Simulation summary

compound & symmetry & system & theory & remark & result & experimental value \\
\hline
2H-WTe$_2$ & #194 & sheet, number of layers: 1 & LDA & - & EA 3.84 eV & - \\
orthorhombic PdAuSn$_8$ & #21 & - & PBEsol & doubtful: it includes the strain energy of another functional's geometry & formation enthalpy -0.21 eV atom⁻¹ & - \\
cubic Lu$_3$ScS$_4$ & #221 & - & PBE & - & mass per unit volume 7.569 g/cm3; mean distance to the closest neighbouring atom 2.675 Å; cell parameter a 5.350 Å; mean bond length at the Sc site for 6-fold coordination 2.675 Å; mean bond length at the Lu site for 6-fold coordination 2.675 Å & - \\
GaAlSbBi & - & (11-20) film, slab thickness of about 9 Å, indexed in the ordered cell, Bi atoms nearest the surface replaced with P & HSE06@PBE & - & theoretical band gap 1.07 eV & - \\
Mg2SSe & P3m1 & (11-20) surface, 6.2 Å film & PBE & - & ionization energy 6.00 eV & - \\
rhombohedral GeSb$_2$Se$_2$Te$_2$ & #160 & sheet, number of layers: 1 & optB86b-vdW & - & energy of cleavage 0.43 J m⁻² & - \\
VFe2Sn & Fm-3m & neutral V vacancy, 32-atom cell, from the pure elements & PBEsol & not the ground state & E$_{form}$ 1.38 eV & - \\
In2NP & Pmc21 & (110) surface, 6.6 Å film & r2SCAN+D4 & doubtful: it includes the strain energy of another functional's geometry & surface energy per unit area 0.82 J m⁻² & - \\
tetragonal In$_2$PAs & #115 & neutral missing P atom, cell size N$_{atoms}$ = 32 & PBEsol & - & mean outward relaxation of the nearest neighbours around the defect -0.267 Å; maximum host-atom displacement 0.289 Å & - \\
hexagonal InGaSSe & #186 & sheet, 4-layer stack & PBE+D3(BJ) & doubtful & ionization energy 5.66 eV & - \\
MoReS$_4$ & - & Bi substituting for Re in a sheet, +1.6% in-plane biaxial strain, 25% Bi doping & revPBE & - & DOS within ~0.4 eV of E$_F$ 0.169 states/eV per atom & - \\
monoclinic Co$_3$Al$_4$ & #12 & (001)-oriented surface, 13.5 Å slab & PBE & - & vacuum work function 3.99 eV & - \\
monoclinic In$_2$Ga$_3$AlSbAs$_5$ & #8 & - & r2SCAN+D4 & doubtful: it includes the strain energy of another functional's geometry & E$_{mix}$ (ref. In$_2$Ga$_3$AlAs$_6$ and In$_2$Ga$_3$AlSb$_6$, both Cm) 31.63 meV per atom & - \\
trigonal GaBNSb & #156 & (11-20)-oriented surface, 5.2 Å slab & PBEsol & - & DOS within ~0.2 eV of E$_F$ 0.155 states/eV per atom & - \\
monoclinic GaAl$_5$Sb$_6$ & #8 & Te substituting for Sb (site 2 of 6), with 8.33% tellurium & PBEsol & - & theoretical max. energy gap near E$_F$ 0.787 eV; theoretical HOMO-LUMO energy gap ΔE$_{HL}$ 0.000 eV & - \\
chalcopyrite Ga$_2$PAs & - & (110)-oriented surface, 13.7 Å slab & HSE06@PBE & - & theoretical E$_g$^dir 1.907 eV & GaP0.5As0.5 (alloy, F-43m): smallest direct gap = 2.04 eV (polycrystal, 1e+17 carriers per cm³, 300 K, electroreflectance) \\